Simulation summary

* In$_3$AsTeSe$_2$ (#8): r2SCAN+rVV10 formation energy -0.50 eV/atom
* Y$_2$MnScS$_6$ (#14), at 600 K: r2SCAN cubic forces at classical thermal displacements percent of harmonic 25, four phonon percent of heat carrying phonons scattering 20, tunnelling percent of conductivity 35
* Hf$_3$SiO$_8$ (#215), electrons: r2SCAN+SOC Seebeck coefficient at 300 K (doping 1e+18 per cm³) -657 μV/K, Seebeck coefficient at 300 K (doping 1e+19 per cm³) -459 μV/K, Seebeck coefficient at 300 K (doping 1e+20 per cm³) -264 μV/K, Seebeck coefficient at 300 K (doping 1e+21 per cm³) -100 μV/K
* 6H-SrIrO$_3$: r2SCAN (remark: In frozen waves, with the same functional and other k-points, the mode nearest to the one at 12 cm⁻¹ lies at 46, so that frequency is doubtful) percent change of axes for 1 percent of volume (a) 0.46, percent change of axes for 1 percent of volume (b) 0.13, percent change of axes for 1 percent of volume (c) 0.40